Simulation summary

formula, system, theory, remark, thermochemical threshold Eth(0 K) [eV]
gas-phase dissociative electron attachment e⁻ + In(C5Me5)Me → InMe + C5Me5⁻, -, ωB97M-V//ωB97X-D3(BJ), not checked against measurements, -0.33
gas-phase DI channel e⁻ + NbOBr2 → 2e⁻ + NbBr2⁺ + O, -, r²SCAN-D4//ωB97X-D3(BJ), not checked against measurements, 15.28
gas-phase dissociative ionization e⁻ + ZnCl2(NHMe2) → ZnCl2 + HNMe2⁺ + 2 e⁻, -, ωB97M-V//ωB97X-D3(BJ), not checked against measurements, 9.24
the gas-phase dissociative ionization e⁻ + GeMe2(SiH3) → GeMe(SiH3) + CH3⁺ + 2 e⁻, -, r²SCAN-D4//ωB97X-D3(BJ), not checked against measurements, 12.41
the gas-phase dissociative electron attachment e⁻ + PHMe → PH + CH3⁻, -, r²SCAN-D4//ωB97X-D3(BJ), not checked against measurements, 2.85
dissociative electron attachment to gas-phase SnO producing Sn⁻ and O, -, ωB97M-V//ωB97X-D3(BJ), not checked against measurements, 4.13
gas-phase dissociative ionization e⁻ + AlF3(thf) → AlF3⁺ + THF + 2 e⁻, thf: tetrahydrofuran, B2GP-PLYP-D3(BJ)//ωB97X-D3(BJ), not checked against measurements, 16.09
gas-phase DEA reaction TiCl3(NH3) + e⁻ → TiCl2(NH3)⁻ + Cl, -, B2GP-PLYP-D3(BJ)//ωB97X-D3(BJ), not checked against measurements; a ground state's spin is unsure, 4.07